With DFT (r2SCAN), we obtain for tetragonal LiCuPu₂O₂Se₂ in #115 an electron density of states mass of 2.9 m_e, an effective density of conduction states at 300 K of 1.3e+20 per cm³, a distance to the next conduction band of its spin of 0.03 eV, a distance to the conduction bottom of the other spin of 1.09 eV, a hole mass of 6.7 m_e and a hole density of states mass of 6.9 m_e.
With r2SCAN+rVV10, we obtain for triclinic C₁₀H₁₂O₂ in #2 an electron density of states mass of 2.4 m_e, an effective density of conduction states at 300 K of 9.2e+19 per cm³, a distance to the next conduction band of 0.03 eV, a hole mass of 4.1 m_e, a hole density of states mass of 3.6 m_e and an effective density of valence states at 300 K of 1.7e+20 per cm³.